We ran PET-OMat-S (machine-learned potential) on trigonal B5AlP5As (space group No. 156) (-3% [11-20] uniaxial strain) and found that its energy relative to the unstrained cell is 10.23 meV/atom and its uniaxial stress, positive in tension is -8.246 GPa.
We ran PBEsol on TiMoGe (space group Pnma) (at 5 GPa) and found that its volume is 15 Å³/atom.
When orthorhombic Ba2Ca2LiZn (space group No. 38) is calculated with PBEsol, the volume is 38 Å³/atom.
When C10H8I2N2Ni (space group C2/c) (on the lattice of C10H8I2N2Pt) is calculated with r2SCAN+rVV10, the calculated smallest direct gap is 1.459 eV.
We ran PBEsol on orthorhombic Cu3ClI2 (space group No. 44) and found that its calculated smallest direct gap is 0.842 eV.
We ran MS0 on trigonal V5S4Se6 (space group No. 156) and found that its density of states within about 0.4 eV of the Fermi level is 0.605 states/eV per atom.
We ran PBEsol on monoclinic Ti3Rh6Fe2Ni (space group No. 12) and found that its net moment is 0.4 μB/atom.
We ran LDA on Cu6SbSn (space group P-6m2) and found that its volume is 14 Å³/atom.